Cu (space group Fm-3m), suspended (111)-oriented film, 2.27 nm in thickness,, d = 11 ML, current parallel to [10-1], T = 300 K / r²SCAN (remark: not checked against measurements) / ballistic conductance per width 34.6 G₀/nm / ballistic conductance per cross-sectional area 1.18 ×10¹⁵ S/m² / ratio to the bulk's ballistic conductance per area 1.01 / ratio to the bulk's conductivity (at the same constant relaxation time) 0.945
α-Al2O3, C-on-O substitution, at the chemical-potential limit giving the lowest formation energy, Δμ(C) = 0 eV, Δμ(O) = -5.24 eV (elemental references) / r2SCAN with HSE06 band edges (remark: not checked against measurements) / formation energy with Fermi level at valence band top (charge +2) -0.74 eV / formation energy with Fermi level at valence band top (charge +1) 1.95 eV / formation energy with Fermi level at valence band top (charge 0) 4.67 eV / formation energy with Fermi level at valence band top (charge -1) 8.60 eV / formation energy with Fermi level at valence band top (charge -2) 14.44 eV / formation energy with Fermi level in mid gap 4.54 eV
bare ruthenium(0001), reaction [C2H5O]* + Ru(EtCp)2 → EtCp* + [C2H5O]Ru(EtCp) (Ru(EtCp)2 = bis(ethylcyclopentadienyl)ruthenium) at a full inhibitor layer of ethanol (bound by EtOH → C2H5O* + ½ H2; 5.7 per nm²), slab cell with a surface area of 1.57 nm² / r2SCAN+rVV10 (remark: not checked against measurements; the separated products may be too high) / reaction energy (from the separated reactants to the separated products) 2.63 eV
Nb1 Pd2 (space group Immm), structure optimized with r2SCAN, axes chosen so that c > b > a / LAK / ballistic conductance per area (across the (001) plane) 0.588 ×10¹⁵ S/m² / ballistic conductance per area (across the (100) plane) 1.04 ×10¹⁵ S/m² / ballistic conductance per area (across the (010) plane) 0.899 ×10¹⁵ S/m² / ballistic conductance per area (across the (110) plane) 1.01 ×10¹⁵ S/m² / ballistic conductance per area (across the (101) plane) 1.02 ×10¹⁵ S/m² / ballistic conductance per area (across the (011) plane) 0.855 ×10¹⁵ S/m²
Si-O bond breaking by H2O in the water-solvated Si(OSiH3)F2-OSiH3 cluster model of SiO2, model with 3 extra explicit waters, reacting associatively in pure water / ωB97M-V/SMD//B3LYP-D4 (remark: this method missed its lab check) / Gibbs energy of the reactant complex relative to the separated reactants (25 °C) 23.1 kJ/mol / Gibbs energy of the first transition state relative to the separated reactants (Si-O forms, 25 °C) 38.6 kJ/mol / Gibbs energy of the first intermediate relative to the separated reactants (adduct, 25 °C) 25.6 kJ/mol / Gibbs energy of the second intermediate relative to the separated reactants (adduct, 25 °C) 34.2 kJ/mol / Gibbs energy of the third transition state relative to the separated reactants (H transfer, 25 °C) 42.6 kJ/mol / Gibbs energy of the third intermediate relative to the separated reactants (adduct, 25 °C) 41.1 kJ/mol
ZnSe (space group F-43m), slip by 1/6[11-2] on (111), in the glide set, with 2×10²⁰ free holes per cm³ / LDA on r2SCAN geometries (remark: not checked against measurements) / unstable stacking fault energy (relaxed only along the normal) 783 mJ/m² / fault energy after the whole slip (relaxed only along the normal) 22.7 mJ/m²
gas-phase reaction AlH2Et → AlH2 + Et / PBE0-D3(BJ) (remark: not checked against measurements) / bond dissociation enthalpy at 298 K 303.3 kJ/mol / reaction entropy at 298 K and 1 bar 164 J/(mol K)
bare a-HfO2, inhibitor layer of aniline (bound by aniline → C6H6N* + H*), slab cell with a surface area of 1.19 nm² / optB88-vdW//r2SCAN+rVV10 (remark: r2SCAN+rVV10 missed its lab check on layers' densities and losses; one patch of a glass that a learned potential made) / saturation coverage (until sites run out or further molecules gain over 0.5 eV less than the first) 1.7 molecules per nm²
hydroxylated α-cristobalite SiO2(101) (single silanols, 4.9 OH/nm²), Zr atom (in Cl3H2HfO3Zr; bonded to 2 O and 3 Cl) of the adsorbed product of the step Hf-O-H* + ZrCl4 → Hf-O-ZrCl3* + HCl (earlier: HfCl4 binds at O-H and loses Cl as HCl, then H2O replaces the grafted group's Cl with OH, releasing HCl (three times)), θ = 0.61 nm⁻² / r2SCAN ΔSCF on r2SCAN+rVV10 geometries (remark: not checked against measurements; the product may have lower forms; less sure for a transition metal in a compound) / core-level Zr 3d5/2 binding-energy shift (relative to Zr bonded to 4 Cl in gaseous ZrCl4) -1.15 eV / initial-state part of the Zr 3d5/2 shift (relative to Zr bonded to 4 Cl in gaseous ZrCl4) -0.56 eV / final-state (screening) part of the Zr 3d5/2 shift (relative to Zr bonded to 4 Cl in gaseous ZrCl4) -0.59 eV
Ta (space group Im-3m), Mg on Ta's site / RPBE + defect scattering theory / residual resistivity in the dilute limit 5.34 μΩ cm per at.%
amorphous InGaZnO4, O atom (bonded to 2 In and 1 Ga; 3.43 Å from the defect) at an O vacancy (charge +2; the missing O was bonded to 3 In and 1 Ga; nearest metals In at 2.2 Å, Ga at 2.2 Å, In at 2.4 Å, In at 2.9 Å and Zn at 3.5 Å) / HSE06 on r2SCAN geometries (remark: such values missed their lab check; a learned potential made the glass) / quadrupole coupling C_Q of ¹⁷O 4.41 MHz
wurtzite AlN (space group P6_3mc), B interstitial, charge state +1 / PBEsol / on-site force constant of B (softest direction) 5.2 eV/Å² / on-site force constant of B (intermediate direction) 5.2 eV/Å² / on-site force constant of B (stiffest direction) 72.5 eV/Å²